Computed values

With r2SCAN, we obtain for the (010) face of Bi2WO6 (C2/m) (outermost layer Bi2WO6, subsurface Bi2WO6, from the bulk band edges) a conduction band minimum below the vacuum level of 4.22 eV.

Calculations on Er on Ba's site in BaZrF6 (Cmme) with r²SCAN with HSE06 band edges (remark: further charges may be stable) yield a ZPL (h⁺ capture at q = 0) of 6.60 eV, a Franck-Condon shift d_FC for capture of a hole by a center of charge 0 of 1.74 eV, an average phonon energy for hole capture in charge state 0 of 50 meV, a Huang–Rhys factor (lower bound) for hole capture in the 0 charge state of 34.9, a classical barrier height E_b for nonradiative h⁺ capture at q = 0 of 3.38 eV and an E_em (radiative h⁺ capture, initial charge 0) of 4.85 eV.

Calculations on the (01-12) face of Ga7Te10 (R32) (outermost layer Ga, subsurface Ga and Te) with r²SCAN+rVV10 yield a surface energy per unit area of 0.57 J/m2.

Calculations on the (11-1) face of GaS2 (P-1) (outermost layer S, subsurface Ga, from the bulk band edges) with r²SCAN+rVV10 yield a conduction band minimum below the vacuum level of 4.81 eV.

With DD-RSH-CAM, we obtain for a Sm-for-Ag substitution in AgCu2TaSe4 (P-42m) (remark: 4f levels left out) a (2+/1+) defect level above the top of the valence band of 1.03 eV, a (2+/1+) defect level below the bottom of the conduction band of 1.78 eV, a (1+/0) defect level above the top of the valence band of 1.91 eV, a (1+/0) defect level below the bottom of the conduction band of 0.91 eV, a (0/1-) defect level above the top of the valence band of 2.46 eV and a (0/1-) defect level below the bottom of the conduction band of 0.35 eV.

Calculations on the H interstitial in Ca2SnO4 (Pbam) with r²SCAN with HSE06 band edges yield a (1+/1-) defect level above the top of the valence band of 3.61 eV and a (1+/1-) defect level below the bottom of the conduction band of 0.89 eV.

With HSE06, we obtain for a Sn-for-In substitution paired with a C-for-O substitution in bixbyite In2O3 (remark: shallow levels aren't counted) a lower limit of the stable charge-state range of 0 e.

With HSE06, we obtain for a Sn monovacancy paired with a Ta-for-Sn substitution in rutile SnO2 (P4_2/mnm) (remark: the host may rearrange around Ta_Sn–v_Sn(0); Ta_Sn–v_Sn can rearrange into a lower defect) a net spin moment at charge 0 of 1 Bohr magnetons.

With r2SCAN, we obtain for a neutral O monovacancy in NbVO5 (Pnma) (lattice site 4a (0 0 0), μ_O at the O-rich limit) a ΔE_f of 3.67 eV.

Calculations on the (110) face of L21 ScCu2Ga (outermost layer ScCu2Ga, subsurface ScCu2Ga) with r2SCAN yield a surface energy per unit area of 1.53 J/m2.

Calculations on a Hf monovacancy in HfSnSi2O7 (C2) with r²SCAN with HSE06 band edges (remark: further charges may be stable) yield an unpaired-spin count for q = 0 of 0.00, an unpaired-spin count for q = -3 of 1 and an unpaired-spin count for q = -4 of 0.00.

With r²SCAN with HSE06 band edges, we obtain for a Ni-for-Sr substitution in beta-SrCN2 (R-3m) a ZPL (h⁺ capture at q = -1) of 2.82 eV, a Franck-Condon shift d_FC for capture of a hole by a center of charge -1 of 1.44 eV, an average phonon energy for hole capture in charge state -1 of 53 meV, a classical barrier height E_b for nonradiative h⁺ capture at q = -1 of 0.33 eV, an E_em (radiative h⁺ capture, initial charge -1) of 1.39 eV and a spectral width of the emission at T = 300 K (h⁺ capture, initial q = -1) of 0.74 eV.

Calculations on the (10-1) face of InPSe2S2 (C2) (outermost layer a half-occupied layer of Se, subsurface S, from the bulk band edges) with HSE06 yield an E_vac − E_VBM of 6.70 eV.

With HSE06, we obtain for a Zn-for-In substitution in WZ InP a (0/1-) defect level above the top of the valence band of 0.06 eV and a (0/1-) defect level below the bottom of the conduction band of 1.42 eV. In experiments on InP (F-43m), the defect level above the valence band is 47.3 meV (for Zn, acceptor, In site, free-to-bound luminescence) and the defect level above the valence band is 0.046 eV (for Zn, acceptor).

With r²SCAN with HSE06 band edges, we obtain for a Li-for-Hg substitution in AgCuHgSiS4 (I-4) a (0/1-) defect level above the top of the valence band of 0.06 eV and a (0/1-) defect level below the bottom of the conduction band of 1.40 eV.

With r2SCAN, we obtain for the (10-10) surface of EuZnGe (P63/mmc) (ending in half a plane of Eu over ZnGe) a WF of 2.28 eV.